First-principles data

The etch reaction SnO2(s) + 4 CH3SH(g) → Sn(SCH3)4(g) + 2 H2O(g) of bulk SnO2 (space group P42/mnm) was studied in ωB97M-V//r2SCAN+rVV10 (remark: only r2SCAN+rVV10 has a lab check's verdict), where its overall reaction energy per atom removed equals 0.34 eV. Within r2SCAN+rVV10, the reaction Fe* + 3 F* + SiBr4(g) → Fe vacancy + FeF2Br(g) + SiFBr3(g) at a top Fe atom (originally bonded to 5 F) on FeF3(01-12) at its fivefold site (1.33 nm² cell) (remark: this method missed its lab check on which materials etch) is found to have an overall reaction energy per atom removed of 3.92 eV. The etch reaction MnCl2(s) + CH3SH(g) → MnCl(SCH3)(g) + HCl(g) of MnCl₂ bulk (space group R-3m) was studied in rev-vdW-DF2//r2SCAN+rVV10 (remark: only r2SCAN+rVV10 has a lab check's verdict), where its overall reaction energy per atom removed equals 2.55 eV. Within r2SCAN+rVV10, the reaction Cu* + Br* + TMEDA(g) → Cu vacancy + CuBr(TMEDA)(g) (TMEDA = tetramethylethylenediamine) at a top Cu atom (originally bonded to 3 Br) on (110) CuBr (1.78 nm² surface cell) (remark: not checked against measurements; the whole slab distorted, so it may not be the real surface) is found to have an overall reaction energy per atom removed of 0.56 eV. Within rev-vdW-DF2//r2SCAN+rVV10, the reaction Sn* + 4 F* + 3 HCOOH(g) → Sn vacancy + SnF(HCOO)3(g) + 3 HF(g) at a top Sn atom (originally bonded to 6 F) on (001) SnF₄ (1.65 nm² surface cell) (remark: r2SCAN+rVV10 missed its lab check on which materials etch) is found to have an overall reaction energy per atom removed of 2.82 eV. The reaction Al* + 3 F* + Hacnac(g) → AlF2(acnac)(g) + HF(g) (acnac = 4-iminopent-2-en-2-olate) at the added Al atom (originally bonded to 5 F) on alpha-AlF₃ (011̄2) slab with one surplus AlF₃ formula unit on the surface (1.92 nm² surface cell) was studied in rev-vdW-DF2//r2SCAN+rVV10 (remark: r2SCAN+rVV10 missed its lab check on which materials etch), where its overall reaction energy per atom removed equals 1.91 eV. The etch reaction 1/2 Sc2O3(s) + 3 CF3COOH(g) → Sc(CF3COO)3(g) + 1.5 H2O(g) of Sc₂O₃ bulk (space group Ia-3) was studied in HSE06-D3(BJ)//r2SCAN+rVV10 (remark: only r2SCAN+rVV10 has a lab check's verdict), where its overall reaction energy per atom removed equals 1.01 eV. Within RPBE//r2SCAN+rVV10, the reaction Li* + F* + Hdmae(g) → Li vacancy + Li(dmae)(g) + HF(g) (dmae = 2-dimethylaminoethoxide) at a top Li atom (originally bonded to 5 F) on (100) LiF (1.18 nm² surface cell) (remark: r2SCAN+rVV10 missed its lab check on which materials etch) is found to have an overall reaction energy per atom removed of 3.64 eV. Within rev-vdW-DF2//r2SCAN+rVV10, the reaction Sc* + 3 F* + HI(g) → Sc vacancy + ScF2I(g) + HF(g) at a top Sc atom (originally bonded to 6 F) on six-coordinated surface site of ScF₃(100) (1.62 nm² surface cell) (remark: r2SCAN+rVV10 missed its lab check on which materials etch; includes a rearrangement of the surface; the vacancy's form may be peculiar to r2SCAN+rVV10) is found to have an overall reaction energy per atom removed of 4.59 eV. Within ωB97M-V//r2SCAN+rVV10, the reaction Al* + 3 F* + DME(g) → Al vacancy + AlF3(DME)(g) (DME = 1,2-dimethoxyethane) at a top Al atom (originally bonded to 3 F and 3 O) on fluorinated α-Al2O3(0001), with 10.2 F per nm² (in a rebuilt form of the surface, 1.37 nm² cell) (remark: not checked against measurements; the surface has many rebuilt forms, and lower ones may exist) is found to have an overall reaction energy per atom removed of 2.94 eV. Within HSE06-D3(BJ)//r2SCAN+rVV10, the etch reaction CdF2(s) + C2H6(g) → CdF(C2H5)(g) + HF(g) of bulk CdF2 (space group Fm-3m) (remark: only r2SCAN+rVV10 has a lab check's verdict) is found to have an overall reaction energy per atom removed of 3.39 eV. Within rev-vdW-DF2//r2SCAN+rVV10, the reaction Hf* + 4 F* + PMe3(g) → Hf vacancy + HfF4(PMe3)(g) at a top Hf atom (originally bonded to 6 F) on amorphous HfOF2 (1.39 nm² cell) (remark: not checked against measurements; one site of one small amorphous model) is found to have an overall reaction energy per atom removed of 1.40 eV.